- PdAu (space group C2/m): r²SCAN softest optical mode frequency at q = 0 (negative if unstable) 70.12 cm⁻¹